RPBE run on Al4SiO8 (C2/m, no. 12) finished: mean electron effective mass = 0.40 electron masses
GGA-PBEsol run on MgZnCd2F8 (Immm, no. 71) finished: mean electron effective mass = 0.46 electron masses